{"formula": "Zr adatom on free-standing single-layer 1T-PtSe2 with a V_Pt monovacancy", "case": "where the adatom comes to rest from above, 2D periodic sheet model with 47 atoms", "xc": "r2SCAN+rVV10", "highest occupied level relative to vacuum on the atom side [eV]": -5.75, "energy of the lowest unoccupied state referenced to the atom-side vacuum level [eV]": -4.46}
{"formula": "one Pt atom adsorbed on 6% biaxially tensile-strained free-standing pristine monolayer 1H-WSe2", "case": "as-landed position, N_sheet = 81 with PBC", "xc": "r2SCAN+rVV10", "highest occupied level relative to vacuum on the atom side [eV]": -5.32, "energy of the lowest unoccupied state referenced to the atom-side vacuum level [eV]": -4.56}
{"formula": "single Hf atom on free-standing monolayer 1H-MoSe2 with one Se of the top layer substituted by O", "case": "where the adatom comes to rest from above, 2D periodic sheet model with 81 atoms", "xc": "r2SCAN+rVV10", "highest occupied level relative to vacuum on the atom side [eV]": -4.32, "energy of the lowest unoccupied state referenced to the atom-side vacuum level [eV]": -3.91}
{"formula": "single Sr atom on freestanding 1H-MoSe2 monolayer with two adjacent Se column vacancies (four Se atoms missing)", "case": "as-landed position, N_sheet = 77 with PBC", "xc": "HSE06+rVV10 on r2SCAN+rVV10 geometries", "highest occupied level relative to vacuum on the atom side [eV]": -4.79, "energy of the lowest unoccupied state referenced to the atom-side vacuum level [eV]": -3.98}
{"formula": "one Ta adatom on free-standing monolayer 1H-MoS2 with two S vacancies, one per face at the closest possible separation, under 2% biaxial tensile strain", "case": "as-landed position, N_sheet = 79 with PBC", "xc": "r2SCAN+rVV10", "highest occupied level relative to vacuum on the atom side [eV]": -5.27, "energy of the lowest unoccupied state referenced to the atom-side vacuum level [eV]": -4.63}
{"formula": "lone hafnium adatom on suspended monolayer 1H-MoTe2 with a molybdenum monovacancy", "case": "as-landed position, N_sheet = 62 with PBC", "xc": "r2SCAN+rVV10", "remark": "the spin state depends on the k-mesh", "highest occupied level relative to vacuum on the atom side [eV]": -5.05, "energy of the lowest unoccupied state referenced to the atom-side vacuum level [eV]": -4.73}
{"formula": "Cs single atom + V_S(top) + V_S(bottom), nearest pair, in free-standing 1T-ZrS2 monolayer", "case": "as-landed position, N_sheet = 46 with PBC", "xc": "HSE06+rVV10 on r2SCAN+rVV10 geometries", "highest occupied level relative to vacuum on the atom side [eV]": -4.17, "energy of the lowest unoccupied state referenced to the atom-side vacuum level [eV]": -3.86}
{"formula": "one Na atom on free-standing pristine monolayer 1H-WSe2, at 2% biaxial tension", "case": "where it lands, in a periodic sheet of 81 atoms", "xc": "r2SCAN+rVV10", "remark": "the spin state depends on the k-mesh", "highest occupied level relative to vacuum on the atom side [eV]": -3.37, "energy of the lowest unoccupied state referenced to the atom-side vacuum level [eV]": -3.30}